- monoclinic LiHo₃Ge₂O₈F₂ (space group C2/c, no. 15): r2SCAN √⟨u²⟩ per Cartesian component for Li at 0 K 0.103 angstrom, √⟨u²⟩ per Cartesian component for Ho at 0 K 0.030 angstrom, √⟨u²⟩ per Cartesian component for Ge at 0 K 0.034 angstrom, √⟨u²⟩ per Cartesian component for O at 0 K 0.055 angstrom, √⟨u²⟩ per Cartesian component for F at 0 K 0.065 angstrom
- α-Hg₂MoO₄: r²SCAN+rVV10 √⟨u²⟩ per Cartesian component for Hg at 0 K 0.039 angstrom, √⟨u²⟩ per Cartesian component for Mo at 0 K 0.035 angstrom, √⟨u²⟩ per Cartesian component for O at 0 K 0.062 angstrom
- ZnIn2SnO6 (space group R3): r2SCAN √⟨u²⟩ per Cartesian component for Zn at 0 K 0.043 angstrom, √⟨u²⟩ per Cartesian component for In at 0 K 0.033 angstrom, √⟨u²⟩ per Cartesian component for Sn at 0 K 0.030 angstrom, √⟨u²⟩ per Cartesian component for O at 0 K 0.054 angstrom
- ZrRhSn (space group P-62c): r2SCAN √⟨u²⟩ per Cartesian component for Zr at 0 K 0.038 angstrom, √⟨u²⟩ per Cartesian component for Rh at 0 K 0.036 angstrom, √⟨u²⟩ per Cartesian component for Sn at 0 K 0.034 angstrom
- rhombohedral La₂MgRuO₆ (space group R3̄, no. 148): r2SCAN √⟨u²⟩ per Cartesian component for La at 0 K 0.035 angstrom, √⟨u²⟩ per Cartesian component for Mg at 0 K 0.047 angstrom, √⟨u²⟩ per Cartesian component for Ru at 0 K 0.030 angstrom, √⟨u²⟩ per Cartesian component for O at 0 K 0.060 angstrom
- triclinic Cs₂Hg₃Ge₂S₈ (space group P1̄, no. 2): r²SCAN+rVV10 √⟨u²⟩ per Cartesian component for Cs at 0 K 0.053 angstrom, √⟨u²⟩ per Cartesian component for Hg at 0 K 0.045 angstrom, √⟨u²⟩ per Cartesian component for Ge at 0 K 0.045 angstrom, √⟨u²⟩ per Cartesian component for S at 0 K 0.059 angstrom
- hexagonal Ru₂B₃ (space group P6₃/mmc, no. 194): r2SCAN √⟨u²⟩ per Cartesian component for Ru at 0 K 0.028 angstrom, √⟨u²⟩ per Cartesian component for B at 0 K 0.053 angstrom
- orthorhombic BaZnF₄ (space group Cmc2₁, no. 36): r2SCAN √⟨u²⟩ per Cartesian component for Ba at 0 K 0.042 angstrom, √⟨u²⟩ per Cartesian component for Zn at 0 K 0.043 angstrom, √⟨u²⟩ per Cartesian component for F at 0 K 0.068 angstrom
- tetragonal Sr₃Te₂S (space group I4/mmm, no. 139): r²SCAN+rVV10 √⟨u²⟩ per Cartesian component for Sr at 0 K 0.046 angstrom, √⟨u²⟩ per Cartesian component for Te at 0 K 0.040 angstrom, √⟨u²⟩ per Cartesian component for S at 0 K 0.061 angstrom
- tetragonal ordered CdSe₀.₅S₀.₅ (space group P4̄m2, no. 115): r²SCAN+rVV10 √⟨u²⟩ per Cartesian component for Cd at 0 K 0.048 angstrom, √⟨u²⟩ per Cartesian component for Se at 0 K 0.046 angstrom, √⟨u²⟩ per Cartesian component for S at 0 K 0.054 angstrom
- orthorhombic LaOSe (space group Cmce, no. 64): r2SCAN √⟨u²⟩ per Cartesian component for La at 0 K 0.034 angstrom, √⟨u²⟩ per Cartesian component for O at 0 K 0.059 angstrom, √⟨u²⟩ per Cartesian component for Se at 0 K 0.046 angstrom
- EuB4O7 (space group Pmn21): r2SCAN √⟨u²⟩ per Cartesian component for Eu at 0 K 0.035 angstrom, √⟨u²⟩ per Cartesian component for B at 0 K 0.048 angstrom, √⟨u²⟩ per Cartesian component for O at 0 K 0.048 angstrom